* CoSi$_{2}$ in Fm$\bar{3}$m, Cr-on-Si substitution (CrSi): DFT (r2SCAN) point-defect relaxation volume from a 192-site supercell calculation 0.4 Å^3, nearest defect atom–Co distance 2.26 Å, QTAIM charge of the Cr defect atom 0.84 e
* a shorted capacitor of tetragonal (P4mm) BaTiO3 (001) between Ni-ended NiAl(001) electrodes, 16 cation planes thick, ending in TiO2 below and BaO above, CsCl-type NiAl strained to fit the film, abrupt single-domain model, polarized toward the top interface: RPBE on r2SCAN+rVV10 geometries (remark: the same calculation in HSE06 missed its lab check; a band edge is near the Fermi level in r2SCAN+rVV10, so carriers may spill into the film) conduction-band offset from the electrode Fermi level (P away from the interface) 0.21 eV, E$_{C}$ − E$_{F}$ at the interface that the polarisation points towards 0.20 eV, p-type Schottky barrier with polarisation pointing away from the interface 1.70 eV, depth of the valence-band maximum below the electrode Fermi level (P toward the interface) 1.70 eV
* clean ($\bar{1}$11)-oriented monoclinic HfO$_{2}$ surface, surface Hf atom (bonded to 6 O, and to F of the adsorbate; 0.9 Å below the adsorbate-free surface's top heavy atom; one of 2 alike) beside intact adsorbed octafluorocyclobutane, adsorbed at a surface density of 0.76 × 10¹⁴ per cm²: r2SCAN ΔSCF on r2SCAN+rVV10 geometries (remark: its lab check passed, but had no case like this; its calibration, in a metal, may not carry over; less sure for a transition metal in a compound) Hf 4f7/2 core-level binding energy (CLBE, from the surface's pre-adsorption vacuum level, aligned to one measured peak) 21.53 eV
* Co$_{5}$B$_{16}$ in Pmma: rev-vdW-DF2 shortest B-B interatomic distance 1.647 Å, shortest B-Co interatomic distance 1.971 Å, shortest Co-Co interatomic distance 2.525 Å
* amorphous Si3N4 with 4.3 NH2 and 4.3 NH per nm², inhibitor layer of acetylacetone (enol) (bound by Hacac + NH2* → C5H7O2* + NH3), 1.16 nm² cell: ωB97M-V//r2SCAN+rVV10 (remark: r2SCAN+rVV10 missed its lab check on layers' densities and losses; one patch of a glass that a learned potential made; the slab has a lower form; this layer may not form) saturation coverage, until sites run out or further molecules gain over 0.5 eV less than the first 3.4 molecules per nm²
* gaseous B(tBu)Cl2, name: (tert-butyl)dichloroborane: r2SCAN-D4//ωB97X-D3(BJ) adiabatic IE 9.26 eV
* free-standing (011) slab of polar orthorhombic (Pca21) Hf$_{0.5}$Zr$_{0.5}$O$_{2}$ with 8 cation layers, polar along c, alternating Hf/Zr cation planes, lateral lattice relaxed (areas as cut), bare surfaces named after the polarization direction as cut: r2SCAN+rVV10 (remark: this method missed its lab check; the film left that phase as it relaxed, and what it became depends on the search) expansion (+) or contraction (−) of the 7–8 cation layer spacing relative to bulk (numbering starts at the face the polarization points toward) -38.5 %
* Rh in Fm$\bar{3}$m, edge dislocations with b = 1/2⟨110⟩, 1/2⟨110⟩(111) slip system, dislocation line along ⟨112⟩, dipole array with a core–core distance of 24 Å: DFT-PBEsol (remark: not checked against measurements) dislocation line energy (core + elastic) 1.591 eV/Å, prelogarithmic energy factor 0.822 eV/Å, ΔV/L of the dislocation 3.3 Å³/Å
* the aqueous cleavage of the Si-Ge bond of Si(GeH3)F2-GeH3 (a cluster model of SiGe) by OH⁻, 3 further explicit waters, etchant at 1 mol/L, associative path: PBE0-D3(BJ)/SMD//B3LYP-D4 (remark: this method missed its lab check; rough, as its top isn't a saddle; ωB97M-V's barriers for Ge and SiGe are far above those from measured etch rates) effective activation Gibbs energy at 25 °C (maximum rise above the lowest preceding minimum, reactants included) 43.9 kJ/mol, common logarithm of the transition-state theory (TST) rate per bond per second in 1 molar etchant at 25 °C 5.1
* amorphous Ga2O3, O atom (neighbours Ga at 1.90 Å (which has 4 O), Ga at 1.91 Å (5 O), Ga at 1.95 Å (4 O); 2.4 Å from the defect) at interstitial H (charge 0; as H on metal; nearest metals Ga at 1.8 Å, Ga at 1.9 Å, Ga at 2.4 Å, Ga at 2.9 Å and Ga at 3.0 Å): HSE06 on r2SCAN geometries (remark: a learned potential made the glass; the structure isn't a minimum in HSE06; this form is never the stable one in HSE06) A$_{iso}$(¹⁷O) -55.9 MHz, ¹⁷O HFC tensor principal value of least magnitude -43.4 MHz, intermediate-magnitude principal value of the ¹⁷O hyperfine tensor -43.7 MHz, largest-magnitude principal value of the ¹⁷O hyperfine tensor -80.5 MHz
* F-terminated Si(111) with one F per top-layer Si atom, etch step (*Si)3Si• + CF3I(g) → (*Si)3SiI + CF3(g) (the dangling bond taking I from CF3I), simulation cell with a 1.15 nm² cross-section parallel to the surface: r2SCAN+rVV10 (remark: this method missed its lab check on barriers; no saddle was found; semilocal DFT tends to lower or remove radicals' barriers; the barrier from the intact adsorbed state is unknown) activation barrier relative to the initial state 0.00 eV, maximum energy climb along the path through desorption, from any state to a later one 0.18 eV
* model native oxide of W: a-WO$_{3}$, 4.1 OH nm⁻², reaction AcOH → OAc* + H* (by O-H scission; AcOH = acetic acid), 1.46 nm² supercell, gas pressure 10 Pa: transition-state theory on ωB97M-V//r2SCAN+rVV10 (remark: r2SCAN+rVV10 missed its lab check on sticking probabilities; a higher saddle may lie on the way; an unconfirmed saddle; one patch of a glass that a learned potential made; with estimated vibrations) log10(k/s⁻¹) from the adsorbed state at 250 °C 4.8